DFT results

Q: What does Stillinger-Weber (force field) give for ordered Hg₀.₅Cd₀.₅Se (P3m1) ([11̄00], [0001] shear strain component = +1.5%)?
A: The E_strain is 0.439 meV atom⁻¹ and the shear component of the stress tensor is 0.333 GPa.

Task: estimate the DFT-LDA result for wurtzite indium(III) phosphide.
Answer: Debye temperature from elastic constants 300.2 K
In experiments on InP (F-43m), the Debye temperature is 425 K (quoted as acoustic-phonon Debye temperature, approximate).

Q: What does r2SCAN meta-GGA give for ordered W₀.₇₅Mo₀.₂₅O₃ (Pmm2) ([010] axis strained uniaxially by +3%)?
A: The volume is 14.1 Å³/atom.

Q: What does DFT (PBE) give for germanium oxide (C222₁) ((001) biaxial strain, ε∥ = +2%, ε⊥ = 0)?
A: The average electron effective mass is 0.71 mₑ.